| Crystal | Symmetry | Case | Method | Remark | net spin magnetization integrated over the cell [Bohr magnetons] | Largest local magnetic moment (spin contribution) [Bohr magnetons] |
|---|---|---|---|---|---|---|
| HfS2 | - | Sb at the S position in a sheet, 4.17% Sb | DFT-PBEsol | doubtful | 0.002 | 0.001 |
| NiO | R-3m | Fe substituting for Ni, 1 in 14 | DFT-r2SCAN | - | 2.001 | 3.531 |
| willemite-II N4Si3 | I-43d | neutral missing Si atom, 28-atom cell | DFT-r2SCAN | - | 4 | 0.519 |
| BiNbO8Si2 | I-4m2 | F at the O position (2-fold site), 1 in 24 | DFT-PBE | - | 1 | 0.345 |